DFT results

compound; case; method; remark; stable charge state at the a-Si3N4 VBM [e]; stable charge state at the CBM of amorphous Si3N4 [e]
Si dangling bond (backed by three N) near the interface of SiO2 on Si3N4; a-Si3N4 side of interface 1, d = 2.0 Å; TASK; "one site in one model; shallow levels aren't counted"; 1; -1